{"formula": "indium gallium oxide (amorphous, 1 In per 2 Ga)", "case": "O atom (of those within 4 Å) whose 1s level changes most at an O vacancy (charge 0)", "xc": "LAK with a full core hole on r2SCAN geometries", "remark": "such values missed their lab check; a learned potential made the glass; some sites may ionize in a larger cell; some sites include a lasting rearrangement of the glass", "centroid of the O K-edge X-ray absorption spectrum between 528 and 548 eV, broadened by 1 eV, aligned to the experimental peak of ZnO and averaged over the 4 sites where O is coordinated by 3 Ga [eV]": 538.84, "O K-edge XAS centroid (528–548 eV, 1 eV broadening, calibrated to the measured ZnO peak), averaged over the 9 sites bonded to 2 In and 1 Ga [eV]": 538.47, "O K-edge XAS centroid (528–548 eV, 1 eV broadening, calibrated to the measured ZnO peak), averaged over the 3 sites bonded to 2 In and 2 Ga [eV]": 538.54, "O K-edge XAS centroid (528–548 eV, 1 eV broadening, calibrated to the measured ZnO peak), averaged over the 14 sites bonded to 1 In and 2 Ga [eV]": 538.75, "mean change in the oxygen K-edge X-ray absorption onset energy of the same atom on introducing the defect (33 sites) [eV]": -0.27, "ΔE_onset (O K-edge XAS, same atom with defect minus without, min over 33 sites) [eV]": -0.86}
{"formula": "indium zinc oxide (amorphous, 1 In per 3 Zn)", "case": "O atom (of those within 4 Å) whose 1s level changes most at an O vacancy (charge 0)", "xc": "r2SCAN with half a core hole", "remark": "such values missed their lab check; a learned potential made the glass; most sites may ionize in a larger cell; some sites aren't minima in HSE06; some sites include a lasting rearrangement of the glass", "O K-edge XAS centroid (528–548 eV, 1 eV broadening, calibrated to the measured ZnO peak), averaged over the 3 sites bonded to 2 In and 2 Zn [eV]": 538.77, "O K-edge XAS centroid (528–548 eV, 1 eV broadening, calibrated to the measured ZnO peak), averaged over the 4 sites bonded to 3 In and 1 Zn [eV]": 538.21, "O K-edge XAS centroid (528–548 eV, 1 eV broadening, calibrated to the measured ZnO peak), averaged over the 11 sites bonded to 1 In and 3 Zn [eV]": 538.56, "centroid of the O K-edge X-ray absorption spectrum between 528 and 548 eV, broadened by 1 eV, aligned to the experimental peak of ZnO and averaged over the 7 sites where O is coordinated by 4 Zn [eV]": 538.71, "mean change in the oxygen K-edge X-ray absorption onset energy of the same atom on introducing the defect (27 sites) [eV]": -0.32, "ΔE_onset (O K-edge XAS, same atom with defect minus without, min over 27 sites) [eV]": -1.02}
{"formula": "amorphous InGaZnO4 (cooled at 3 K/ps)", "case": "random O atom, defect-free", "xc": "r2SCAN with a full core hole", "remark": "such values missed their lab check; a learned potential made the glass", "E_centroid (O K-edge XAS, 528–548 eV, 1 eV broadening, calibrated to expt. ZnO peak, avg. of the 5 sites bonded to 2 In + 1 Ga + 1 Zn) [eV]": 538.37, "O K-edge XAS centroid (528–548 eV, 1 eV broadening, calibrated to the measured ZnO peak), averaged over the 3 sites bonded to 2 In and 2 Zn [eV]": 538.33, "O K-edge XAS centroid (528–548 eV, 1 eV broadening, calibrated to the measured ZnO peak), averaged over the 3 sites bonded to 3 In and 1 Zn [eV]": 538.22, "O K-edge XAS centroid (528–548 eV, 1 eV broadening, calibrated to the measured ZnO peak), averaged over the 7 sites bonded to 1 In and 2 Ga [eV]": 538.67, "E_centroid (O K-edge XAS, 528–548 eV, 1 eV broadening, calibrated to expt. ZnO peak, avg. of the 8 sites bonded to 1 In + 1 Ga + 1 Zn) [eV]": 538.55}
{"formula": "indium zinc oxide (amorphous, 1 In per 5 Zn)", "case": "hydroxyl's O at interstitial H (charge +1)", "xc": "r2SCAN with a full core hole", "remark": "such values missed their lab check; a learned potential made the glass; some sites include a lasting rearrangement of the glass", "O K-edge XAS centroid (528–548 eV, 1 eV broadening, calibrated to the measured ZnO peak, averaged over 27 sites) [eV]": 539.51, "center of gravity of the O K-edge absorption spectrum between 528 and 548 eV (broadened by 1 eV, calibrated against the measured peak of ZnO, lowest of 27 sites) [eV]": 538.80, "spectral centre of mass of the O K-edge absorption (528 to 548 eV, 1 eV smearing, calibrated using the measured peak of ZnO, maximum among 27 sites) [eV]": 540.04, "1σ width of the distribution of O K-edge spectral centroids over 27 absorbing sites [eV]": 0.25, "O K-edge XAS centroid (528–548 eV, 1 eV broadening, calibrated to the measured ZnO peak), averaged over the 6 sites bonded to 1 In and 2 Zn [eV]": 539.50, "centroid of the O K-edge X-ray absorption spectrum between 528 and 548 eV, broadened by 1 eV, aligned to the experimental peak of ZnO and averaged over the 19 sites where O is coordinated by 3 Zn [eV]": 539.52}
{"formula": "amorphous oxide with a metal composition of In:Ga:Zn = 2:1:1", "case": "random O atom, without defects", "xc": "LAK with a full core hole on r2SCAN geometries", "remark": "such values missed their lab check; a learned potential made the glass", "E_centroid (O K-edge XAS, 528–548 eV, 1 eV broadening, calibrated to expt. ZnO peak, avg. of the 8 sites bonded to 2 In + 1 Ga + 1 Zn) [eV]": 538.53, "centroid of the O K-edge X-ray absorption spectrum between 528 and 548 eV, broadened by 1 eV, aligned to the experimental peak of ZnO and averaged over the 6 sites where O is coordinated by 3 In [eV]": 538.18, "O K-edge XAS centroid (528–548 eV, 1 eV broadening, calibrated to the measured ZnO peak), averaged over the 7 sites bonded to 3 In and 1 Ga [eV]": 538.38, "O K-edge XAS centroid (528–548 eV, 1 eV broadening, calibrated to the measured ZnO peak), averaged over the 7 sites bonded to 3 In and 1 Zn [eV]": 538.23, "centroid of the O K-edge X-ray absorption spectrum between 528 and 548 eV, broadened by 1 eV, aligned to the experimental peak of ZnO and averaged over the 7 sites where O is coordinated by 4 In [eV]": 538.22, "O K-edge XAS centroid (528–548 eV, 1 eV broadening, calibrated to the measured ZnO peak), averaged over the 6 sites bonded to 1 In and 2 Ga [eV]": 538.56}